When the reaction Si-H + HBr → Si-Br + H2 of one molecule with one Si-H bond in amorphous hydrogenated silicon with 10 at.% hydrogen content (simulated as H12Si108) (at one 1.5 Å bond picked as typical, with the attacked Si bonded to H at 1.50, Si at 2.38, Si at 2.39 and Si at 2.41 Å, and the leaving H to 1 Si, at the transition state) is calculated with r²SCAN+rVV10 (remark: a learned potential made the glass), the Bader charge on the attacked Si atom is 0.14 e, the AIM charge on the departing hydrogen atom is -0.09 e, the QTAIM charge of the molecule's Br atom is -0.57 e and the net atomic charge of the transferred H from Bader analysis is -0.04 e.